PBEsol run on NiFe2W [P4/mmm] finished: bulk modulus B = 238 GPa
PET-OMat-S (machine-learned potential) run on Hf5S4 [I4/m] finished: bulk modulus B = 102 GPa
PET-OMAD-S (machine-learned potential) run on BaLuCuTe3 [Cmcm] finished: bulk modulus B = 37 GPa
MACE-MPA-0 (machine-learned potential) run on Cu3CrLa2P4 [P-4m2] finished: bulk modulus B = 79 GPa
PBEsol run on Sn2Sc2Ba2O [I4/mmm] finished: bulk modulus B = 43 GPa
r²SCAN run on Zn6Au2AgTa3 [Cmmm] finished: bulk modulus B = 148 GPa
optPBE-vdW run on SnFeRuZr [F-43m], on the lattice of ZrRuFeGe finished: bulk modulus B = 270 GPa
PBEsol run on BeNa2GeSb2 [P3m1] finished: bulk modulus B = 33 GPa